Task: estimate the PBEsol result for an anatase-type TiO₂–HfO₂ superlattice with (001) stacking (1 and 1 cation planes in turn, stress-free, space group C2, the ideal anatase cell's axes a ≤ b, single domain at 0 K and fixed strain) (remark: the same calculation in r2SCAN+rVV10 missed its lab check; the cell is polar, so this may be a frozen ferroelectric's response).
Answer: smallest principal component of the static permittivity tensor 13.9, intermediate principal static dielectric constant 24.5 and highest principal value of the static permittivity tensor 74.0

Task: estimate the r²SCAN+rVV10 with PBEsol's Born charges and ε∞ result for perovskite-structured CaZrO₃ ((111) epilayer, in-plane strain -2%, space group P21/c, pseudocubic a ≤ b ≤ c, monodomain, strain clamped, T = 0 K) (remark: not checked against measurements).
Answer: smallest principal component of the static permittivity tensor 26.9, intermediate principal static dielectric constant 27.3 and highest principal value of the static permittivity tensor 42.0

Q: What does LDA give for perovskite SrSnO3 ((001) film at -1% biaxial strain, space group P21/m, pseudocubic axes a ≤ b, single domain at 0 K and fixed strain) (remark: not checked against measurements)?
A: The smallest principal component of the static permittivity tensor is 14.1, the intermediate principal static dielectric constant is 15.8 and the highest principal value of the static permittivity tensor is 16.6.

Q: What does r²SCAN+rVV10 with PBEsol's Born charges and ε∞ give for TiO₂ in the rutile structure with Al on 4 of the Ti sites and vacancies on 2 of the O sites in 16 formula units (lowest arrangement found, stress-free, space group C2/m, the ideal rutile cell's axes a ≤ b, single domain at 0 K and fixed strain) (remark: this method missed its lab check; undoped rutile TiO2 comes out much too soft)?
A: The smallest principal component of the static permittivity tensor is 17.6, the intermediate principal static dielectric constant is 24.4 and the highest principal value of the static permittivity tensor is 45.7.